With LDA, we obtain for Pb4TeS3 [Pm-3m] a volume per atom of 26.5 Å^3/atom.
With PBE, we obtain for a (010) slab of ZrHf3O8 [Immm] (10.3 Å thick film) a calculated min. direct gap of 2.668 eV.
With r²SCAN+rVV10, we obtain for a (010) slab of zuktamrurite (FeP2) (16.9 Å thick film) (remark: doubtful) an E_vac − E_VBM of 5.49 eV.
With r²SCAN+D3(BJ), we obtain for a two-dimensional structure of 2H-PbI2 [P-3m1] (1 monolayer) an effective mass of electrons of 0.28 m_0.
With LDA, we obtain for substitutional Ga on the Ge site (GaGe) (4-fold site) in gamma-Ge3N4 [Fd-3m] (1 in every 12 substituted) an energy of substitution of 0.78 eV.
Calculations on a (11-20) slab of ZnMg3O4 [R-3m] (7.5 Å thick film) with PBE (remark: doubtful: it includes the strain energy of another functional's geometry) yield an E_surf of 2.11 J/m2.
With revPBE+D3(BJ), we obtain for substitutional C on the N site (CN) (next to 1 Al and 3 Ga) in AlGaN2 [R3m] (1 in every 14 substituted) (remark: doubtful: the moment doesn't fit the electron count, so bands are partly filled on this k-mesh) a total spin moment per cell of 0.847 μB and a maximum spin magnetic moment on a single atom of 0.336 μB.
With rev-vdW-DF2, we obtain for a sheet of orthorhombic PdS2 [Pbca] (3 layers) a mean NN distance of 2.190 Å, a distance between the outermost atomic planes of 8.809 Å and a mean layer spacing of 3.749 Å.